Calculated properties

At the r2SCAN level, a self-trapped hole in MgS in R3m shows an E_ST of 0.32 eV, an E_t − E_v of 1.80 eV, an energy cost of the lattice distortion of 1.48 eV and a hopping barrier of 0.20 eV.
According to r2SCAN+rVV10, a small hole polaron in Mg2Ga2SeS4 in P-3m1 (remark: no self-trapped carrier was found) has an E_ST of 0.00 eV.
At the r2SCAN+rVV10 level, a small hole polaron in stannite Cu2HgSiTe4 in I-42m (remark: no self-trapped carrier was found) shows an E_ST of 0.00 eV.
At the r2SCAN+rVV10 level, a small hole polaron in Ag2CdSnSe2S2 in Fmm2 (remark: no self-trapped carrier was found) shows an E_ST of 0.00 eV.
According to r2SCAN, a small hole polaron in chalcopyrite zinc tin nitride (remark: no self-trapped carrier was found) has an E_ST of 0.00 eV.
At the r2SCAN level, an electron trapped by its own lattice distortion in CdGa4P4S in R3m (remark: no self-trapped carrier was found) shows an E_ST of 0.00 eV.
According to r2SCAN+rVV10, an electron trapped by its own lattice distortion in WMoSe2S2 in P-6m2 (remark: no self-trapped carrier was found) has an E_ST of 0.00 eV.
According to r2SCAN, a small hole polaron in InGaN2 in Pmc2_1 (remark: no self-trapped carrier was found) has an E_ST of 0.00 eV.